fluorinated silica glass (SiOF) at 7 at.% F (simulated as Si$_{36}$F$_8$O$_{68}$), reaction Si-O + H2O → Si-OH + H-O of one molecule with one Si-O bond, attack on Si bonded to 1 F and 3 O, at one 1.62 Å bond chosen for a low-energy TS, the leaving O linking 2 Si at 135°; transition-state theory on r2SCAN+rVV10 (remark: not checked against measurements; the glass is a bond-switching model; no tunnelling or back reaction); log10 of the pre-exponential factor in s⁻¹ at 25 °C, including the zero-point contribution: 12.5; log₁₀ k (k in s⁻¹, from the reactant complex, 400 °C): 4.0; log10 of the rate in s⁻¹, normalized per bond, at the equilibrium gas loading for 1 bar and 400 °C: 0.4; log10 of the pre-exponential factor in s⁻¹ at 400 °C, including the zero-point contribution: 11.6; log₁₀ k (k in s⁻¹, from the reactant complex, 900 °C): 6.9; log10 of the rate in s⁻¹, normalized per bond, at the equilibrium gas loading for 1 bar and 900 °C: 2.4
gas-phase dissociative electron attachment e⁻ + PGMEA → CH3OCH2CH(O)CH3⁻ + CH3CO, parent molecule: 1-methoxy-2-propyl acetate; r2SCAN-D4//ωB97X-D3(BJ) (remark: not checked against measurements); thermochemical reaction threshold ΔE(0 K): 2.17 eV
Cu(111) (clean surface), reaction RuO4 → RuO3* + O* at a full inhibitor layer of trichloro(propyl)silane (bound by Si(nPr)Cl3 → SiC3H7Cl2* + Cl*; 2.0 per nm²), less one molecule per cell,, lateral cell area: 1.48 nm²; optB88-vdW//r2SCAN+rVV10 (remark: not checked against measurements; its electronic state is in doubt; the inhibitors move aside, over an unknown barrier); E$_{TS}$ relative to the separated reactants: -2.02 eV; E$_{TS}$ − E$_{IS}$, with the adsorbed state as initial state (IS): 0.72 eV; transition-state destabilization by the inhibitor (positive if raised), inhibited minus uninhibited surface at their respective best sites: -0.12 eV
alpha-quartz SiO$_2$ (P3$_2$21), nearest-neighbor C$_{Si}$–N$_{O}$ pair, charge 0, spin 1/2, about C1 symmetry, nucleus: Si with 4 O at 1.61 to 1.64 Å, 3.62 Å from the atom with the most spin; r2SCAN on HSE06 geometries; Voronoi spin population of the atom: 0.002 electrons
gas-phase reaction C6H5NH2 + Si(NH2)(OSiH3)3 → NH3 + Si(OSiH3)3(NHC6H5), second reactant: a molecular model of an amino group on oxide; surface modeled: silicon oxynitride; r2SCAN-D4//ωB97X-D3(BJ) (remark: not checked against measurements); Δ$_r$H(298 K): -7.7 kJ mol⁻¹
InGaZnO$_4$ (amorphous), O atom (bonded to 3 In, 1 Ga and 1 Zn; 3.86 Å from the defect) at an O vacancy (charge 0; the missing O was bonded to 1 In, 1 Ga and 2 Zn; nearest metals Zn at 1.5 Å, Ga at 2.0 Å, Zn at 2.3 Å, In at 2.9 Å and Ga at 3.3 Å); HSE06 on r2SCAN geometries (remark: such values missed their lab check; a learned potential made the glass); ¹⁷O quadrupolar coupling constant C_Q: 1.86 MHz
bare Al(111) slab, F atom (bonded to Al of the surface) of reacted CF2 (split into CF (on Al) and F (on Al)), adsorbed at a surface density of 0.91 × 10¹⁴ per cm²; PBEsol ΔSCF on r2SCAN+rVV10 geometries (remark: its lab check passed, but had no case like this; other products may be lower); E$_B$(F 1s) (E$_F$ = 0, calibrated to one experimental line): 683.89 eV
perfect crystal of CsCl-type NiAl, 0 K tensile loading normal to (111), laterally clamped and unsheared, slip excluded by the minimal cell, tension-positive convention; RPBE; normal stress at 30% elongation: 23.2 GPa; normal stress at 33% elongation: 23.0 GPa
AlHMe2 adsorbed on Si(100)-(2×1), with one H on each dimer atom, coverage 0.85 per nm², reacted: 1 of its H on 1 Si, its Al on 1 Si, inserted into a surface bond, and in the surface 1 Si-Si bond opened; ωB97M-V//r2SCAN+rVV10 (remark: not checked against measurements; counts from the monomer, though the vapour can be largely dimers; other products may be lower); reaction energy for chemisorption from the gas, with reaction at the surface (negative = exothermic): -0.83 eV
amorphous InGaZnO_x (In/Ga/Zn molar ratio 10/1/1), In atom (bonded to 5 O at 2.09 to 2.30 Å), melt-quench model no. 3, without defects; LAK on r2SCAN geometries (remark: such values missed their lab check, which had only other elements; a learned potential made the glass; the sign means little, as η is near 1); indium-115 quadrupolar coupling C_Q: -168 MHz
bare TiN(100), reaction Mo(PhEt)2 → Mo(PhEt)* + PhEt* (Mo(PhEt)2 = bis(ethylbenzene)molybdenum) at a full inhibitor layer of pyridine (bound by pyridine → C5H4N* + ½ H2; 4.5 per nm²), 1.78 nm² cell; rev-vdW-DF2//r2SCAN+rVV10 (remark: not checked against measurements; a structure isn't fully relaxed; from a constrained structure, not a true saddle); E$_{TS}$ relative to the separated reactants: 8.08 eV; transition-state destabilization by the inhibitor (positive if raised), inhibited minus uninhibited surface at their respective best sites: 7.88 eV
an O vacancy with added N near the interface of amorphous HfO2 on amorphous InGaZn4O7, 1.8 Å into the amorphous InGaZn4O7 from interface 1; HSE (remark: one site in one model; a metastable level; the glass itself may hold the carrier; includes a wider rearrangement of the stack; its depth differs with its charge; this method missed its lab check); ε(+2/+1) − E$_{VBM}$, a-InGaZn$_4$O$_7$: 2.10 eV; ε(+1/0) − E$_{VBM}$, a-InGaZn$_4$O$_7$: 2.33 eV